DFT results

Compound  System  Functional  Remark  ω_max of the guest (harmonic, fixed sheet) [cm^-1]  2nd highest harmonic vibrational frequency of the guest (sheet fixed) [cm^-1]
one F atom on a free-standing trigonal prismatic (1H) WSe₂ monolayer with one top-plane Se atom removed  at the transition state for passing through  r2SCAN+rVV10  bonds of the sheet break open  521  302